DFT results

Task: estimate the MACE-MPA-0 (machine-learned potential) result for In5GaNAs5 (Cm).
Answer: V/N 26 Å3/atom

Task: estimate the GGA-PBE result for Ga2Al2N2AsP (P2) (+1.5% (001) biaxial strain).
Answer: V/N 16 Å3/atom

Q: What does GGA-PBEsol give for Cd2Sn4S3Se3 (P2/m)?
A: The mass per unit volume is 5.997 g/cc, the mean NN distance is 2.831 Å, the unit-cell edge length a is 7.083 Å, the length of lattice vector b is 4.090 Å, the cell parameter along the c axis is 9.872 Å and the cell angle beta (conventional cell) is 90.06 °.

Q: What does HSE06@PBE give for BaZnF4 (R-3m) (at 5 GPa)?
A: The calculated energy band gap is 6.2 eV.

Task: estimate the r2SCAN meta-GGA result for Ta3C2Si (P63/mmc) (-1.5% (0001) biaxial strain).
Answer: DOS within ~0.4 eV of EF 0.418 states/eV per atom, strain energy 5.447 meV per atom and ⟨σ∥⟩ (tension positive) -4.359 GPa

Q: What does revPBE give for Cu2TeSe (P-6m2) (-2% (0001) biaxial strain)?
A: The DOS within ~0.2 eV of EF is 0.626 states/eV per atom, the strain energy is 3.930 meV per atom and the ⟨σ∥⟩ (tension positive) is -1.330 GPa.

Task: estimate the GFN1-xTB (tight binding) result for SiSn (P3m1).
Answer: V/N 27 Å3/atom

Task: estimate the HSE06 hybrid DFT result for Fe3SSe2 (Cmcm) (same cell size and shape as Cu3SSe2).
Answer: net magnetization 1.7 μB per atom

Q: What does GGA-PBEsol give for MgAl (P4/mmm)?
A: The lowest q = 0 optical phonon frequency ν_opt (minus sign if imaginary) is 204.3 cm-1.

Measurements on unstrained SiC (2H, P63mc) find a band gap of 3.2 eV.
Task: estimate the PBEsol+D3(BJ) result for wurtzite carborundum ((10-10)-plane biaxial strain: +1.5%, cell clamped out of plane).
Answer: calculated energy band gap 2.0 eV

Q: What does SCAN give for PbSrZr2O6 (P4/mmm)?
A: The calculated direct band gap is 3.419 eV.

Q: What does DFT-LDA give for Zn8S3Se3Te2 (P3m1)?
A: The calculated direct band gap is 0.272 eV.

Task: estimate the PW91 result for Li3In (I4/mmm).
Answer: calculated energy band gap 0.0 eV

Task: estimate the GGA-PBE result for Fe3Ni5Zn2 (P4/mmm) (-1.5% (001) biaxial strain).
Answer: unit-cell edge length a 2.541 Å, cell parameter along the c axis 17.78 Å, mass per unit volume 8.559 g/cc, mean NN distance 2.510 Å, shortest Fe–X distance (X in the first shell) 2.497 Å and maximum distance from Fe to its first-shell neighbors 2.541 Å

Task: estimate the r2SCAN meta-GGA result for TiSiC2 (Cm) (-1.2% (001) biaxial strain) (remark: doubtful).
Answer: effective mass of electrons 0.57 m0

Task: estimate the vdW-DF-C09 result for GaBNSb (Pmm2).
Answer: DOS within ~0.2 eV of EF 0.265 states/eV per atom